First-principles data

rev-vdW-DF2//r2SCAN+rVV10 run on amorphous Si3N4 with 4.3 NH2 and 4.3 NH per nm², reaction N-H* + MoCl5 → N-MoCl4* + HCl at a full inhibitor layer of hexafluoroacetylacetone (enol) (bound by Hhfac + NH2* → C5HO2F6* + NH3; 1.7 per nm²), 1.16 nm² cell (remark: not checked against measurements; its edge-sharing tetrahedra may be unusually reactive; one patch of a glass that a learned potential made; the slab has a lower form) finished: saddle-point energy relative to the isolated reactants = 0.92 eV, surface reaction barrier starting from the adsorbed state = 1.42 eV, shift of the transition-state energy by the inhibitor, inhibited less uninhibited surface, each at its best site = 1.76 eV, energy change of reaction from isolated reactants to adsorbed products = 0.56 eV, reaction energy between isolated reactants and isolated products = 0.31 eV
optB88-vdW//r2SCAN+rVV10 run on clean Cu(111) surface, reaction Hf(NMe2)4 → Hf(NMe2)3* + NMe2* (Hf(NMe2)4 = tetrakis(dimethylamido)hafnium) at a full inhibitor layer of 3-hexyne (bound by hexyne → C6H9* + ½ H2; 2.7 per nm²), less one molecule per cell,, A = 1.48 nm² per cell (remark: not checked against measurements; an unconfirmed saddle; the inhibitors move aside, over an unknown barrier) finished: saddle-point energy relative to the isolated reactants = 0.78 eV, surface reaction barrier starting from the adsorbed state = 1.86 eV
r2SCAN+rVV10 run on amorphous Si36N22C28H54 (SiCN:H, [H] = 39 at.%), reaction Si-C + H2O → Si-OH + H-C of one molecule with one Si-C bond, scission of a representative 1.9 Å bond, with 1 N and 3 C around the attacked silicon and 1 H and 3 Si around the leaving carbon, whose other bonds lie 104°, 110° and 121° from it (remark: barely checked against measurements; the glass is a bond-switching model; probably about 0.2 eV too low, to judge by coupled cluster on molecules) finished: ΔE‡ (relative to the separated gas molecule and glass) = 2.09 eV, barrier height from the molecule's lowest-energy configuration adjacent to the bond = 2.09 eV
r2SCAN+rVV10 run on amorphous Ta2O5 with 4.7 OH per nm², reaction [C4H9S]* + MoO2Cl2 → Cl* + [C4H9S]MoO2Cl at a full inhibitor layer of butanethiol (bound by BuSH + OH* → C4H9S* + H2O; 3.1 per nm²), 1.27 nm² cell (remark: not checked against measurements; an unconfirmed saddle; one patch of a glass that a learned potential made; the slab has a lower form) finished: saddle-point energy relative to the isolated reactants = -0.49 eV, surface reaction barrier starting from the adsorbed state = 0.49 eV
rev-vdW-DF2 on r2SCAN+rVV10 geometries run on InGaZnO4 in non-crystalline form, reaction Zn-O + H2O → Zn-OH + H-O of one molecule with one Zn-O bond, at one 1.97 Å bond chosen for a low-energy saddle point, where the Zn under attack has 4 O neighbours and the leaving O has 2 Zn and 2 In, its other bonds lying at 84°, 113° and 166° to this one (remark: barely checked against measurements; a learned potential made the glass; other bonds change too; probably about 0.2 eV too low, to judge by coupled cluster on molecules; the search is unsure in glasses with a metal; the attacked bond doesn't fully break) finished: ΔE‡ (relative to the separated gas molecule and glass) = 0.16 eV
HSE06-D3(BJ)//r2SCAN+rVV10 run on amorphous SiO2 with 4.1 OH per 100 Å² of surface, reaction O-[C4H12NSi]* + Hf(NMe2)4 → O-Hf(NMe2)3* + [C4H12NSi]NMe2 (Hf(NMe2)4 = tetrakis(dimethylamido)hafnium) at a full inhibitor layer of bis(dimethylamino)dimethylsilane (bound by SiMe2(NMe2)2 + H* → SiC4H12N* + C2H7N; 2.1 per nm²), A = 1.45 nm² per cell (remark: not checked against measurements; one patch of a glass that a learned potential made; the slab has a lower form) finished: saddle-point energy relative to the isolated reactants = 1.43 eV, surface reaction barrier starting from the adsorbed state = 2.19 eV, energy change of reaction from isolated reactants to adsorbed products = 0.08 eV, reaction energy between isolated reactants and isolated products = -0.36 eV
optB88-vdW//r2SCAN+rVV10 run on amorphous HfO2 with 6.7 OH per 100 Å² of surface, reaction [C4H9S]* + Hf(OtBu)4 → OtBu* + [C4H9S]Hf(OtBu)3 (Hf(OtBu)4 = tetrakis(tert-butoxo)hafnium) at a full inhibitor layer of butanethiol (bound by BuSH + OH* → C4H9S* + H2O; 3.3 per nm²), A = 1.19 nm² per cell (remark: not checked against measurements; from a constrained structure, not a true saddle; one patch of a glass that a learned potential made) finished: saddle-point energy relative to the isolated reactants = 0.45 eV
optB88-vdW//r2SCAN+rVV10 run on clean Ru(0001) surface, reaction Ru(cymene)(chd) → C16H21Ru* + H* (by C-H scission; Ru(cymene)(chd) = (1,3-cyclohexadiene)(p-cymene)ruthenium) at a full inhibitor layer of bis(dimethylamino)dimethylsilane (bound by SiMe2(NMe2)2 → SiC6H17N2* + ½ H2; 1.9 per nm²), less one molecule per cell,, A = 1.57 nm² per cell (remark: not checked against measurements; the top may be a constrained point on the way into the layer) finished: saddle-point energy relative to the isolated reactants = -0.18 eV, shift of the transition-state energy by the inhibitor, inhibited less uninhibited surface, each at its best site = 1.56 eV
rev-vdW-DF2//r2SCAN+rVV10 run on amorphous Al2O3 with 7.2 OH per 100 Å² of surface, reaction O-[C3H9Si]* + MoOCl4 → O-MoCl4(O[C3H9Si])* at a full inhibitor layer of (dimethylamino)trimethylsilane (bound by SiMe3(NMe2) + H* → SiC3H9* + C2H7N; 2.7 per nm²), A = 1.11 nm² per cell (remark: not checked against measurements; an unconfirmed saddle; one patch of a glass that a learned potential made; the slab has a lower form) finished: saddle-point energy relative to the isolated reactants = 1.02 eV, surface reaction barrier starting from the adsorbed state = 1.63 eV
optB88-vdW//r2SCAN+rVV10 run on bare TiN(100), reaction Ru(dmbd)(CO)3 → Ru(dmbd)(CO)2* + CO* (Ru(dmbd)(CO)3 = tricarbonyl(2,3-dimethylbutadiene)ruthenium) at a full inhibitor layer of aniline (bound by aniline → C6H6N* + ½ H2; 4.5 per nm²), 1.78 nm² cell (remark: not checked against measurements; from a constrained structure, not a true saddle; its electronic state is in doubt; the inhibitors move aside, over an unknown barrier) finished: saddle-point energy relative to the isolated reactants = 3.43 eV, surface reaction barrier starting from the adsorbed state = 4.00 eV, shift of the transition-state energy by the inhibitor, inhibited less uninhibited surface, each at its best site = 4.27 eV
optB88-vdW//r2SCAN+rVV10 run on bare NiSi(010), in the setting Pnma, whose b is the shortest axis, reaction Ru(tmm)(CO)3 → Ru(tmm)(CO)2* + CO* (with further changes of bonds; Ru(tmm)(CO)3 = tricarbonyl(trimethylenemethane)ruthenium), 1.13 nm² cell (remark: r2SCAN+rVV10 missed its lab check on barriers; the slab has a lower form) finished: saddle-point energy relative to the isolated reactants = -1.14 eV
rev-vdW-DF2 on r2SCAN+rVV10 geometries run on GeS2 in non-crystalline form, reaction Ge-S + H2O → Ge-OH + H-S of one molecule with one Ge-S bond, for cleavage of one 2.14 Å bond chosen for its low transition- and final-state energies, with attack on Ge bound to 3 S and the leaving S bridging 2 Ge at 100° (remark: barely checked against measurements; a learned potential made the glass; probably about 0.2 eV too low, to judge by coupled cluster on molecules; the attacked bond doesn't fully break) finished: ΔE‡ (relative to the separated gas molecule and glass) = -0.06 eV, barrier height from the molecule's lowest-energy configuration adjacent to the bond = 1.15 eV
r2SCAN+rVV10 run on clean C54-TiSi2(001) surface, reaction HfCl4 → HfCl3* + Cl* at a full inhibitor layer of pyridine (bound by pyridine → C5H4N* + H*; 3.8 per nm²), less one molecule per cell,, A = 1.57 nm² per cell (remark: not checked against measurements; a higher saddle may lie on the way; the slab has a lower form) finished: saddle-point energy relative to the isolated reactants = -0.41 eV, surface reaction barrier starting from the adsorbed state = 0.66 eV, shift of the transition-state energy by the inhibitor, inhibited less uninhibited surface, each at its best site = 2.99 eV
r2SCAN+rVV10 run on OH/4H-SiC(0001) (one OH on every first-layer Si), reaction O-H* + RuO4 → O-RuO3(OH)*, A = 0.98 nm² per cell (remark: this method missed its lab check on barriers; a higher saddle may lie on the way; on the hexagonally stacked one of this polytype's two terraces; the path was followed in a higher electronic state) finished: saddle-point energy relative to the isolated reactants = 1.03 eV
r2SCAN+rVV10 run on amorphous SiC:H dielectric whose H atomic fraction is 42% (represented by Si40C44H60), reaction Si-Si + H2 → Si-H + H-Si of one molecule with one Si-Si bond, representative site, bond length 2.28 Å, first shell of attacked Si: 2 C + 2 Si, first shell of leaving Si: 3 C + 1 Si at 103°, 112°, 117° to the bond (remark: barely checked against measurements; the glass is a bond-switching model; other bonds change too; probably about 0.2 eV too low, to judge by coupled cluster on molecules; leaves out any barrier to the bond's final parting) finished: ΔE‡ (relative to the separated gas molecule and glass) = 2.57 eV, barrier height from the molecule's lowest-energy configuration adjacent to the bond = 2.46 eV
rev-vdW-DF2//r2SCAN+rVV10 run on bare Mo(110), reaction Ru(EtCp)2 → Ru(EtCp)* + EtCp* (Ru(EtCp)2 = bis(ethylcyclopentadienyl)ruthenium) at a full inhibitor layer of butylphosphonic acid (bound by BuPO3H2 → PC4H10O3* + ½ H2; 5.9 per nm²), 1.54 nm² cell (remark: not checked against measurements; a structure isn't fully relaxed; a surface atom is drawn up, over an unknown barrier; from a constrained structure, not a true saddle; its electronic state is in doubt) finished: saddle-point energy relative to the isolated reactants = 9.10 eV, surface reaction barrier starting from the adsorbed state = 9.55 eV, shift of the transition-state energy by the inhibitor, inhibited less uninhibited surface, each at its best site = 11.26 eV
r2SCAN+rVV10 run on clean, stepped (001) surface of silicon (2×1, SB steps, rebonded edge), reaction GeCl2(g) → GeCl2* (addition to dangling bonds; the Ge atom bridges the two sites) at the two atoms of the upper terrace's last dimer (bare Si and bare Si), A = 4.73 nm² per surface cell (remark: this method missed its lab check on barriers; a lower path may exist; other bonds change too; the steps were kept buckled, though a level form with spins is lower in some methods) finished: energy of the transition state above the separated reactants = -1.11 eV, reverse reaction barrier = 0.64 eV
HSE06-D3(BJ)//r2SCAN+rVV10 run on amorphous TiO2 with 4.1 OH per nm², reaction [C2H3O2]* + Hf(NMe2)4 → NMe2* + [C2H3O2]Hf(NMe2)3* (Hf(NMe2)4 = tetrakis(dimethylamido)hafnium) at a full inhibitor layer of acetic acid (bound by AcOH + OH* → C2H3O2* + H2O; 4.1 per nm²), 1.46 nm² cell (remark: not checked against measurements; a higher saddle may lie on the way; an unconfirmed saddle; one patch of a glass that a learned potential made) finished: saddle-point energy relative to the isolated reactants = -0.31 eV, surface reaction barrier starting from the adsorbed state = 0.69 eV
optB88-vdW//r2SCAN+rVV10 run on hydroxylated (-111) surface of monoclinic ZrO2, with 4.5 bridging OH groups per nm², reaction O-[C4H12NSi]* + Ru(EtCp)2 → O-Ru(EtCp)* + [C4H12NSi]EtCp* (Ru(EtCp)2 = bis(ethylcyclopentadienyl)ruthenium) at a full inhibitor layer of bis(dimethylamino)dimethylsilane (bound by SiMe2(NMe2)2 + H* → SiC4H12N* + C2H7N; 2.3 per nm²), less one molecule per cell,, A = 1.33 nm² per cell (remark: not checked against measurements; from a constrained structure, not a true saddle) finished: saddle-point energy relative to the isolated reactants = 5.32 eV, surface reaction barrier starting from the adsorbed state = 6.72 eV
rev-vdW-DF2//r2SCAN+rVV10 run on clean W(110) surface, reaction ZrCp(NMe2)3 → C11H22N3Zr* + H* (by C-H scission; ZrCp(NMe2)3 = (cyclopentadienyl)tris(dimethylamido)zirconium), A = 1.13 nm² per cell (remark: r2SCAN+rVV10 missed its lab check on barriers; crowded by its periodic images) finished: saddle-point energy relative to the isolated reactants = -2.96 eV
ωB97M-V//r2SCAN+rVV10 run on amorphous MoO3 with 4.1 OH per nm² (a model of molybdenum's native oxide), reaction O-H* + Ru(tmm)(CO)3 → O-Ru(CO)3(tmm·H)* (Ru(tmm)(CO)3 = tricarbonyl(trimethylenemethane)ruthenium), 1.46 nm² cell (remark: r2SCAN+rVV10 missed its lab check on barriers; one patch of a glass that a learned potential made) finished: saddle-point energy relative to the isolated reactants = 0.07 eV
HSE06-D3(BJ)//r2SCAN+rVV10 run on native cobalt oxide, modelled as wurtzite CoO(0001) with 5.7 bridging OH/nm², reaction OH* + BuSH → SBu* + H2O (BuSH = butanethiol), A = 1.40 nm² per cell (remark: r2SCAN+rVV10 missed its lab check on barriers) finished: saddle-point energy relative to the isolated reactants = -0.94 eV